[r²SCAN+D3(BJ)] SrCsH2F (P4/mmm), (001)-plane biaxial strain: +3% (remark: without LO-TO splitting): highest zone-center phonon frequency = 949 cm⁻¹
[r²SCAN] Hf-W compound Hf2W3 (R-3m), at the lattice parameters of Ti2W3: density of states within about 0.2 eV of the Fermi level = 0.779 states/eV per atom